Computed values

compound & symmetry & case & method & remark & result \\
\hline
ordered Hf$_{0.5}$Zr$_{0.25}$Ti$_{0.25}$Si & Pm & -1.6% biaxial strain parallel to (010) & r2SCAN meta-GGA & - & density of states within about 0.2 eV of the Fermi level 0.217 states/eV per atom; energy relative to the unstrained cell 8.294 meV/atom; mean in-plane stress, positive in tension -5.137 GPa \\
alpha-hafnium & - & - & RPBE & - & density of states within about 0.2 eV of the Fermi level 0.795 states/eV per atom; Drude plasma energy (mean over directions) 4.094 eV; Drude plasma energy (in the basal plane) 4.044 eV; Drude plasma energy (along c) 4.194 eV; resistivity times mean free path, ρλ (mean over directions) 14.04 10⁻¹⁶ Ω m²; resistivity times mean free path, ρλ (in the basal plane) 15.16 10⁻¹⁶ Ω m² \\
Cu$_{3}$Zn$_{2}$Al$_{5}$ & Cm & -1.2% [001] uniaxial strain & DFT (PBEsol) & - & density of states within about 0.2 eV of the Fermi level 0.250 states/eV per atom; energy relative to the unstrained cell 0.440 meV/atom; uniaxial stress, positive in tension -0.801 GPa \\
TiTe2 & - & sheet & DFT (PBEsol) & - & density of states within about 0.2 eV of the Fermi level 0.453 states/eV per atom \\
TiMoS2Te2 & P-6m2 & +1.5% biaxial strain in the (0001) plane & rev-vdW-DF2 & - & density of states within about 0.2 eV of the Fermi level 0.700 states/eV per atom; energy relative to the unstrained cell 3.127 meV/atom; mean in-plane stress, positive in tension 1.287 GPa \\
rock salt titanium nitride & Fm-3m & - & DFT-LDA & - & density of states within about 0.2 eV of the Fermi level 0.406 states/eV per atom; mean Fermi velocity 7.271 10⁵ m/s \\
VHf & Pm-3m & - & DFT (PBE) & not the ground state & density of states within about 0.2 eV of the Fermi level 1.444 states/eV per atom; mean Fermi velocity 3.105 10⁵ m/s; spin polarisation near the Fermi level -29.04 %; largest spin moment on one atom 1.537 μB \\
TaPtSi$_{2}$ & Pmn2$_{1}$ & - & DFT (PBEsol) & - & density of states within about 0.2 eV of the Fermi level 0.533 states/eV per atom \\